First-principles data

## CHCCCHCO/Ir(100) adsorption system
rev-vdW-DF2 results
shortest C–Ir bond length between adsorbate and surface: 2.06 Å
adsorbate C–H bond length: 1.10 Å
maximum C–C bond distance in the adsorbate: 1.48 Å
adsorbate C–O bond length: 1.22 Å